Calculations on the Al–Ta complex (AlHf–TaHf) in monoclinic HfO2 in P2_1/c, No. 14 (charge +1, spin 1/2, about C1 symmetry, nucleus: Hf with 7 O at 2.03 to 2.31 Å, 2.31 Å from the atom with the most spin) with PBEsol on HSE06 geometries (remark: a lower, rearranged state exists; the isotropic part lacks core polarization) yield an A_iso(¹⁷⁷Hf) of -11.7 MHz and an axial part (A∥ − A_iso)/2 of the ¹⁷⁷Hf hyperfine tensor of -0.51 MHz.